monoclinic C<sub>16</sub>H<sub>16</sub>BrNO<sub>5</sub> [P2<sub>1</sub>] / r2SCAN + SOC / valence-band spin-splitting energy: 0.00 meV / SOC-induced conduction-band spin splitting: 0.00 meV
NaAgGaCl5 [C2/c] / r2SCAN+rVV10 / hull distance: 67 meV/atom / atomization energy per atom: 3.11 eV/atom / mass density: 3.02 g/cm^3
monoclinic Y-Rh-Ga compound Y<sub>8</sub>RhGa<sub>2</sub> [C2/m] / r²SCAN / Bader volume averaged over Y sites: 22.4 Å³ / Bader volume averaged over Rh sites: 40.7 Å³ / Bader volume averaged over Ga sites: 37.6 Å³
orthorhombic Y-In-Al compound Y<sub>2</sub>InAl<sub>2</sub> [Cmmm] / r²SCAN / electronic DOS at the Fermi energy: 0.52 per eV per atom
hexagonal vanadium copper gold carbide (V<sub>4</sub>CuAuC<sub>2</sub>) [P-6m2] / r²SCAN / ε<sub>1</sub> at 633 nm: -1.7 / ε<sub>2</sub> at 633 nm: 30
tetragonal V-Fe-Ni compound VFe<sub>2</sub>Ni<sub>9</sub> [P4/mmm] / r²SCAN / bulk modulus K: 221 GPa
monoclinic potassium lithium hafnium sulfide (K<sub>2</sub>Li<sub>2</sub>HfS<sub>4</sub>) [C2/m] / r²SCAN / electron effective mass m<sub>e</sub>* along the b direction: 0.26 m_e / electron m* (∥ c): 0.80 m_e
orthorhombic Y<sub>4</sub>NCl<sub>6</sub> [Pbam] / r2SCAN+rVV10 / NN Y–N separation: 2.39 Å / NN Y–Cl separation: 2.71 Å
rhombohedral thorium(IV) nitride (Th<sub>3</sub>N<sub>4</sub>) [R-3m] / r²SCAN / E(VB) − E(VB−1): 0.52 eV
monoclinic Sr-Ga compound Sr<sub>5</sub>Ga<sub>4</sub> [C2/m] / r²SCAN / CIELAB lightness L*: 76 / CIELAB a*: 2 / b*: 3 / colour coordinate C* (CIELAB): 4
Pr2Nd2NBr2Cl3 [C2/m] / r2SCAN+rVV10 / average volume per atom: 26.1 Å^3/atom
cubic Ba-Sr-Zn-In compound BaSrZnIn [F-43m] / r²SCAN / 5p-projected electron count per In site in the occupied bands: 3.3 / DOS-weighted average of E − E<sub>F</sub> over occupied In 5p states: -0.81 eV
orthorhombic Nb-Mo-Co compound NbMoCo<sub>6</sub> [Pmm2] / r²SCAN / ΔH<sub>f</sub>: 0.05 eV/atom
triclinic ZnCo<sub>2</sub>SbO<sub>6</sub> [P1] / r2SCAN+U / ΔH<sub>f</sub>: -1.44 eV/atom
monoclinic Ba<sub>2</sub>SiTe<sub>2</sub>Se<sub>2</sub> [P2<sub>1</sub>/m] / r2SCAN+rVV10 / normalized first moment of the occupied Te 5p projected density of states about the VBM: -1.59 eV / 4p-projected electron count per Se site in the occupied bands: 4.9 / normalized first moment of the occupied Se 4p projected density of states about the VBM: -2.25 eV
Li3NpN3 [Pm-3m] / r²SCAN / EFG asymmetry parameter η at the N site: 0.00 / magnitude of e²qQ/h at the N site: 0.217 MHz / highest ν<sub>NQR</sub>(N): 0.163 MHz